Calculations on a recoiling Al atom in AlAs (space group F-43m) (bonded to 4 As, 144-atom cell at 0 K, kicked along [0.27 -0.77 1], 48° from pointing at a bonded neighbour, on a line that passes 1.0 Å from the Al atom 3.9 Å ahead, one trajectory after a recoil of 10.9 eV) with PBEsol on r2SCAN geometries (remark: not checked against measurements) yield an energy stored in the relaxed damage of 4.61 eV.
With r2SCAN meta-GGA, we obtain for a primary knock-on oxygen atom in IGZO (layered, Ga/Zn-ordered structure, axes b < a < c, bonded to 2 Ga and 2 Zn, 182-atom cell at 0 K, kicked about 3° off [010], 33° from pointing at a bonded neighbour, on a line that passes 0.2 Å from the O atom 3.3 Å ahead, one trajectory after a recoil of 17.2 eV) (remark: not checked against measurements) an energy stored in the relaxed damage of 5.80 eV.